the reaction HCOOH* → HCO* + OH* on Ru(0001) precovered with 1.3 dmpd per nm² (1.59 nm² cell, dmpd: 2,4-dimethylpentadienyl) was studied in rev-vdW-DF2 (remark: this method missed its lab check on clean surfaces' barriers), where its activation energy from the adsorbed reactant equals 0.22 eV.

the fragmentation SiH3SiH(a) → SiH3(a) + SiH(a) on (210)-oriented HfSi with silicon termination (axis convention b < c < a) was studied in r2SCAN+rVV10//rev-vdW-DF2 (remark: the same calculation in rev-vdW-DF2 missed its lab check; an adsorbate has partly split), where its activation energy from the adsorbed reactant equals 0.69 eV.

Within optB88-vdW//rev-vdW-DF2, the reaction SiHCl3* → SiCl3* + H* on Si-terminated tetragonal MoSi2(112) precovered with 16.9 Si per nm² (1.24 nm² cell) (remark: the same calculation in rev-vdW-DF2 missed its lab check on clean surfaces' barriers; the surface itself rearranges; the layer rearranges into a lower form than its reference; the layer has a lower arrangement that the search missed; counts from the reactant's rearranged layer) is found to have an activation energy from the adsorbed reactant of 0.36 eV.

Within RPBE//rev-vdW-DF2, H atom transfer from adsorbed CH3C(CH2)OH to the Al-terminated NiAl(100) surface, leaving CH3C(CH)OH* (remark: further bonds break past the saddle) is found to have an activation energy from the adsorbed reactant of 1.55 eV and an energy of the activated complex relative to the reactant in the gas phase of 0.23 eV.